Simulation summary

- SnGe4S4Se (Cm), neutral Ge vacancy (site 1 of 4), 30-atom cell: r2SCAN+rVV10 mean outward shift of the defect site's first shell of neighbours 0.325 Å, largest shift of a host atom 0.633 Å
- WMoRu5Co (Amm2), W_Mo (q = 0) defect, 32 atoms per supercell: r2SCAN mean outward shift of the defect site's first shell of neighbours 0.001 Å, largest shift of a host atom 0.003 Å
- Sc5AuAl4 (P4/mmm), V_Sc (q = 0) defect (site 3 of 3), 40 atoms per supercell: r2SCAN mean outward shift of the defect site's first shell of neighbours -0.074 Å, largest shift of a host atom 0.713 Å
- ordered ScP0.5As0.5 (P63/mmc), V_Sc (q = 0) defect, 32 atoms per supercell: r2SCAN mean outward shift of the defect site's first shell of neighbours 0.039 Å, largest shift of a host atom 0.068 Å
- Sc2As (P-62m), V_As (q = 0) defect (site 1 of 2), 27 atoms per supercell: r2SCAN mean outward shift of the defect site's first shell of neighbours -0.061 Å, largest shift of a host atom 0.195 Å
- Mg2ZrO4 (C2/m), neutral O vacancy (next to 2 Mg and 2 Zr), 42-atom cell: HSE06 mean outward shift of the defect site's first shell of neighbours 0.010 Å, largest shift of a host atom 0.182 Å
- RuRh5Pd2 (I4/mmm), V_Pd (q = 0) defect, 32 atoms per supercell: r2SCAN mean outward shift of the defect site's first shell of neighbours -0.041 Å, largest shift of a host atom 0.099 Å
- SrClBr (Pm), V_Cl (q = 0) defect (4-fold site), 24 atoms per supercell: r2SCAN mean outward shift of the defect site's first shell of neighbours 0.045 Å, largest shift of a host atom 0.154 Å
- Nb2Pd9Sb (P4/mmm), Pd_Nb (q = 0) defect, 24 atoms per supercell: r2SCAN mean outward shift of the defect site's first shell of neighbours 0.025 Å, largest shift of a host atom 0.233 Å
- Ga4Al3AsSb6 (P1), V_Ga (q = 0) defect (site 4 of 4), 42 atoms per supercell: r2SCAN mean outward shift of the defect site's first shell of neighbours -0.263 Å, largest shift of a host atom 0.290 Å
- MgPt2Zn2Ga2 (R-3m), V_Ga (q = 0) defect, 28 atoms per supercell: r2SCAN mean outward shift of the defect site's first shell of neighbours 0.078 Å, largest shift of a host atom 0.347 Å
- Nb6WPt (I4/mmm), Nb_Pt (q = 0) defect, 32 atoms per supercell: r2SCAN mean outward shift of the defect site's first shell of neighbours -0.005 Å, largest shift of a host atom 0.029 Å
- In2PAs (Cm), neutral As-on-In antisite (site 2 of 4), 32-atom cell: HSE06 mean outward shift of the defect site's first shell of neighbours -0.016 Å, largest shift of a host atom 0.062 Å
- Ti3Ta2Ru4Co (P4mm), neutral Ti-on-Ta antisite (site 1 of 2), 40-atom cell: r2SCAN mean outward shift of the defect site's first shell of neighbours -0.036 Å, largest shift of a host atom 0.107 Å
- LaRhAsO (P4/nmm), V_As (q = 0) defect, 32 atoms per supercell: r2SCAN mean outward shift of the defect site's first shell of neighbours 0.044 Å, largest shift of a host atom 0.048 Å
- MoZn3 (Pm-3m), Mo_Zn (q = 0) defect, 32 atoms per supercell: r2SCAN mean outward shift of the defect site's first shell of neighbours 0.002 Å, largest shift of a host atom 0.037 Å